[transition-state theory on r²SCAN+rVV10] amorphous HfO2 with 6.7×10¹⁴ OH/cm², reaction O-H* + RuCpEt(CO)2 → O-RuEt(CO)2* + CpH (RuCpEt(CO)2 = dicarbonyl(cyclopentadienyl)(ethyl)ruthenium), 1.19 nm² cell, gas at 10 Pa (remark: this method missed its lab check on sticking probabilities; a higher saddle may lie on the way; one patch of a glass that a learned potential made): log10 of the net rate per site in s⁻¹ at 150 °C, for this reaction in the absence of competing ones = -5.2, log10 of the net rate per site in s⁻¹ at 250 °C, for this reaction in the absence of competing ones = -4.6, log10 of the net rate per site in s⁻¹ at 350 °C, for this reaction in the absence of competing ones = -4.2, log10 of the net rate per site in s⁻¹ at 450 °C, for this reaction in the absence of competing ones = -3.8
[transition-state theory on ωB97M-V//r²SCAN+rVV10] amorphous Al2O3 with 7.2 OH per nm², reaction C4H12NSi* + H2 → C4H13NSi + H* at a full inhibitor layer of bis(dimethylamino)dimethylsilane (bound by SiMe2(NMe2)2 + H* → SiC4H12N* + C2H7N; 1.8 per nm²), 1.11 nm² cell, gas at 10 Pa (remark: r2SCAN+rVV10 missed its lab check on layers' densities and losses; one patch of a glass that a learned potential made; the slab has a lower form; with estimated vibrations): log10 of the net rate per site in s⁻¹ at 150 °C, for this reaction in the absence of competing ones = -26.8, log10 of the net rate per site in s⁻¹ at 250 °C, for this reaction in the absence of competing ones = -20.9, log10 of the net rate per site in s⁻¹ at 350 °C, for this reaction in the absence of competing ones = -16.9, log10 of the net rate per site in s⁻¹ at 450 °C, for this reaction in the absence of competing ones = -14.0